Calculated properties

At the v2-sregTM level, η2-CuAl (remark: doubtful) shows a mean density of states in a window of roughly ±0.4 eV centred on EF of 0.196 states/eV per atom.

At the optB88-vdW level, neutral Hf(In) in In2PtHf6 (P-62m) (27-atom host supercell) shows a mean density of states in a window of roughly ±0.4 eV centred on EF of 0.930 states/eV per atom.

According to r2SCAN meta-GGA, Ag(Au) in AuNiPd2 (P4/mmm) (25% Ag-doped) has a cell parameter a of 2.824 Å, a cell length c of 7.309 Å, a doped-site bond distance d_avg, averaged over the 12 nearest neighbours of 2.850 Å and a relative change in volume per atom of -0.114 %.

At the HSE06+D3(BJ) level, Lu(Sr) in Bi2SrO4 (C2/m) (1 in every 4 substituted) shows a theoretical largest gap near EF of 3.272 eV and a theoretical occupied-unoccupied gap of 0.000 eV.

At the HSE06 hybrid DFT level, TiHf2Mg3N6 (100) (C2/m) (19.8 Å thick film) shows a theoretical bandgap of 1.9 eV.

At the optB88-vdW level, Pb(Sb) (site 1 of 3) in Zn3AgBa2Sb4 (C222) (1 in every 12 substituted) (remark: doubtful: it includes the strain energy of another functional's geometry) shows a substitutional energy of 0.4 eV.

At the r2SCAN meta-GGA level, a (110) slab of PtLaAs (about 7 Å thick, orientation given in the ordered crystal's axes, with yttrium in place of the outermost lanthanum) shows an E_vac − E_VBM of 4.0 eV.

According to optB86b-vdW, Pd3TiSr2As4 (P-4m2) (remark: doubtful: it includes the strain energy of another functional's geometry) has a heat of formation of -0.8 eV/atom.

According to r2SCAN meta-GGA, Li(Zn) (site 3 of 3) in ordered Mg0.375Cd0.25Zn0.375O (Pm) (1 in every 6 substituted) has a cell parameter a of 5.716 Å, a lattice constant b of 3.314 Å, a cell length c of 10.81 Å, a doped-site bond distance d_avg, averaged over the 4 nearest neighbours of 2.019 Å and a relative change in volume per atom of -0.298 %.

According to HSE06 hybrid DFT, Al(Ge) (site 2 of 2) in Y8Ge5S (I-4) (1 in every 10 substituted) has a substitutional energy of 1.5 eV.

According to PBEsol+D3, neutral V(P) (next to 3 Al and 1 Ga) in ordered Ga0.5Al0.5P (P3m1) (36-atom host supercell, chemical potentials taken from the elemental phases) (remark: doubtful: it includes the strain energy of another functional's geometry) has a ΔEf of 4.0 eV.

At the HSE06 hybrid DFT level, a sheet of Sn2Te2Se (R-3m) (1 layer) shows a work function φ of 4.9 eV.

At the r2SCAN+SOC level, Sn2Ga3RhY3 (10-10) (P-62m) (18.6 Å thick film) shows a mean density of states in a window of roughly ±0.2 eV centred on EF of 0.344 states/eV per atom.

According to r2SCAN meta-GGA, PbCdEu (P6_3mc) has a magnetic moment of 2.3 μB per atom.

At the r2SCAN+rVV10 level, AgNa2AsS4 (I-4) shows a hole conductivity effective mass (directional harmonic mean) of 1.180 m₀.

At the DFT (PBEsol) level, SnGaFeZr6 (P-6) shows a heat of formation of -0.4 eV/atom.

At the DFT-LDA level, Hf4CN (010) (Cmmm) (15.1 Å thick film) shows a work function φ of 3.0 eV.

At the GAM level, As substituting for S (next to 2 Mo and 1 W) in W2TiMoS8 (Pmm2) (1 in 32) shows a mean density of states in a window of roughly ±0.4 eV centred on EF of 0.393 states/eV per atom.

According to HSE06 hybrid DFT, Sn6Ru4Ca (001) (I-42m) (14.7 Å thick film) has a work function φ of 4.6 eV.

At the DFT-LDA level, a neutral B interstitial in BaRh6Ge4 (P-6m2) (33-atom cell) shows a mean density of states in a window of roughly ±0.4 eV centred on EF of 0.396 states/eV per atom.

At the HSE06 hybrid DFT level, AuHfN (100) (Pmmn) (9.2 Å thick film) shows a mean density of states in a window of roughly ±0.2 eV centred on EF of 0.170 states/eV per atom.

According to DFT (PBEsol), Zn(Pt) in Pt2Rh2Ti3 (C2/m) (1 in every 8 substituted) has a mean density of states in a window of roughly ±0.4 eV centred on EF of 0.866 states/eV per atom.

At the r2SCAN meta-GGA level, Cd substituting for Al (12-fold site) in Co5Al6 (C2/m) (1 in 18) shows a substitutional energy of 2.1 eV.

At the r2SCAN+D3(BJ)-ATM level, GaMg2PN4 (Pmn2_1) shows an atomic volume of 11 Å³ per atom.